Calculated properties

Within DFT-r2SCAN, a Zn atom (bonded to 4 O at 1.90 to 2.07 Å) in amorphous Ga-Zn oxide (Ga:Zn = 1:2) (defect-free, quenched sample 5) (remark: such values missed their lab check; a learned potential made the glass) is found to have a ⁶⁷Zn quadrupole coupling constant (C_Q) of 24.3 MHz and an electric field gradient asymmetry parameter of 0.88. A Zn atom (bonded to 4 O at 1.92 to 2.07 Å) (the higher in coupling of 2 such) in a-GaZnO (Ga:Zn = 1:5) (defect-free, quenched sample 5) was studied in HSE06 on r2SCAN geometries (remark: such values missed their lab check; a learned potential made the glass), where its ⁶⁷Zn quadrupole coupling constant (C_Q) equals 32.5 MHz. A Zn atom (neighbours O at 1.97, 2.01, 2.02 and 2.02 Å; nearest metal Zn at 2.93 Å; 2.94 Å from the defect) at interstitial H (charge +1; as a hydroxyl; nearest metals Zn at 2.3 Å, Zn at 2.4 Å, Zn at 2.5 Å, Zn at 2.5 Å and Zn at 2.8 Å) in a-InZnO (In:Zn = 1:5) was studied in LAK on r2SCAN geometries (remark: such values missed their lab check; a learned potential made the glass), where its ⁶⁷Zn quadrupole coupling constant (C_Q) equals 12.0 MHz and its electric field gradient asymmetry parameter equals 0.79. A Zn atom (bonded to 4 O; 3.96 Å from the defect) at interstitial H (charge +1; as a hydroxyl; nearest metals In at 2.5 Å, In at 2.5 Å, In at 2.6 Å, In at 2.7 Å and In at 3.5 Å) in a-InZnO (In:Zn = 1:2) was studied in LAK on r2SCAN geometries (remark: such values missed their lab check; a learned potential made the glass; includes a lasting rearrangement of the glass; the sign means little, as η is near 1), where its ⁶⁷Zn quadrupole coupling constant (C_Q) equals -20.7 MHz.